Simulation summary

| crystal | space group | case | method | remark | result |
|---|---|---|---|---|---|
| In6TeSSe4 | - | two-dimensional crystal | HSE06@PBE | doubtful | ionization potential 6.3 eV |
| Zn5SSe2Te2 | R3m | -1.2% uniaxial strain along [11-20] | PET-MAD-S 1.6 (machine-learned potential) | - | E(ε) − E(0) 0.883 meV atom⁻¹; longitudinal stress in uniaxial tension (+) or compression (−) -0.943 GPa |